{"compound": "Ga at the Σ3 symmetric tilt boundary with (112) boundary plane and [11̄0] tilt axis in fcc Cu", "system": "Cu substitutional site, 3.2 Å off the boundary plane, 1 solute/0.63 nm²", "method": "r²SCAN", "remark": "this method missed its lab check", "segregation energy from a substitutional site in bulk Cu (negative if bound) [eV]": -0.01}
{"compound": "cubic gallium(III) arsenide", "system": "interstitial boron, defects of charge -1 at 1 × 10²⁰ cm⁻³, no scattering by free electrons or holes", "method": "r2SCAN + T-matrix and Boltzmann transport", "remark": "this method missed its lab check on dopants that give free carriers; the defect's scattering is probably a little low", "lattice thermal conductivity at 200 K [W/(m K)]": 20.2, "lattice thermal conductivity at 400 K [W/(m K)]": 12.8, "lattice thermal conductivity at 600 K [W/(m K)]": 9.64}
{"compound": "monoclinic zirconium dioxide", "space_group": "P2₁/c", "system": "copper atom occupying a zirconium lattice site, total spin moment of 1 μB in the 0 charge state and 0 μB in the -1 charge state", "method": "DD-r2SCAN", "remark": "the spin is unsure; a lower electronic state was found; such values missed their lab check", "vertical emission energy if radiative (electron capture at charge 0) [eV]": 3.00, "vertical photoionization energy (electron release from charge -1) [eV]": 5.81}
{"compound": "F_i near the a-HfO₂/a-InGaZn₄O₇ interface", "system": "4.6 Å into the amorphous HfO2 from interface 1, bonded to 2 Hf at charge +1, bonded to 3 Hf at charge -1, Fermi level at the VBM of amorphous InGaZn4O7, against F2 molecules", "method": "HSE06", "remark": "one site in one model; not checked against measurements", "formation energy (charge -1) [eV]": -0.12}
{"compound": "tetragonal germania", "system": "interstitial hydrogen next to a nitrogen atom occupying an oxygen lattice site, charge 0, Cs symmetry, local vibrational mode: the 3rd highest of 3, a bend or wag of H across its bond to N", "method": "HSE06 at r2SCAN's lattice", "harmonic wavenumber [cm-1]": 1070}
{"compound": "4H-SiC", "space_group": "P63mc", "system": "Ga on Si's site next to Si on C's site, 4H polytype, charge 0, spin 1/2, on the hexagonal site of Si and the quasi-cubic site of C, about Cs symmetry", "method": "r2SCAN on HSE06 geometries", "net spin on all the C atoms [electrons]": 0.40, "net spin on all the Ga atoms [electrons]": 0.15, "net spin on all the Si atoms [electrons]": 0.45}
{"compound": "wurtzite AlN", "space_group": "P63mc", "system": "Ca on Al's site next to Ga on Al's site, charge 0, spin 1/2, about C1 symmetry, nucleus: Ca with 5 N at 2.18 to 2.92 Å, part of the defect, 2.22 Å from the atom with the most spin", "method": "HSE06", "remark": "the isotropic part lacks core polarization", "isotropic ⁴³Ca hyperfine coupling a [MHz]": -13.9, "axial ⁴³Ca hyperfine coupling b (A∥ = a + 2b) [MHz]": -7.99}
{"compound": "hydroxylated α-Al2O3(0001), with 15.3 bridging OH per nm², then modified (OH replaced by Cl: 15.3 per nm²)", "system": "recoil ejection of Al2Cl5 from the surface, Al₂Cl₅ launched outward along the surface normal with 3.395 eV, all its atoms at one velocity, 2 Al-Cl surface bonds, Al 1.71 Å below the highest atom, 1.37 nm² cell at 0 K, single run, the outgoing fragment being the kicked atoms with any ligands still hanging on, minus any that broke away", "method": "r2SCAN molecular dynamics", "magnetic moment within the departing fragment's atomic spheres (at 764.02 fs) [μB]": 0.00}
{"compound": "Ge(100)-(2×1) with coadsorbed SH and H (one pair per dimer, all SH along one edge of the dimer row)", "system": "band of the S-H stretch of SH bonded to Ge (one mode per cell), cell area 1.3 nm²", "method": "rev-vdW-DF2", "harmonic wavenumber [cm-1]": 2541}
{"compound": "α-cristobalite SiO₂(101) surface with 4.9 single silanol groups/nm²", "system": "reaction O-SiHMe(OEt)* + H2O → O-SiHMe(OH)* + EtOH (co-reactant's ligand exchange; following O-H* + SiHMe(OEt)2 → O-SiHMe(OEt)* + EtOH; the grafted Si is bonded to one O of the surface), 1.63 nm² supercell", "method": "rev-vdW-DF2//r2SCAN+rVV10", "remark": "r2SCAN+rVV10 missed its lab check on barriers; a higher saddle may lie on the way", "activation barrier (from the adsorbed state) [eV]": 1.15, "transition-state energy (relative to the separated reactants) [eV]": 0.42, "reverse barrier (from the adsorbed products) [eV]": 1.17}
{"compound": "hydroxylated bixbyite Y₂O₃(111), OH_br density = 3.1 nm⁻² (br = bridging)", "system": "reaction O-H* + TiCl4 → O-TiCl3* + HCl (first ligand exchange), 1.94 nm² surface cell", "method": "r2SCAN+rVV10", "remark": "this method missed its lab check on barriers; a lower path may exist", "activation barrier (from the adsorbed state) [eV]": 0.83, "transition-state energy (relative to the separated reactants) [eV]": -2.37, "reverse barrier (from the adsorbed products) [eV]": 0.01}
{"compound": "reaction Mo(CH2CHCH2)Cp(CO)2* → MoCp(CO)2* + CH2CHCH2* on Mo(110) precovered with 4.6 O per nm²", "system": "surface cell area 1.75 nm²", "method": "r2SCAN+rVV10//rev-vdW-DF2", "remark": "the same calculation in rev-vdW-DF2 missed its lab check on clean surfaces' barriers; any barrier to entering the layer is left out", "energy of the transition state relative to the gas-phase reactant [eV]": -4.88}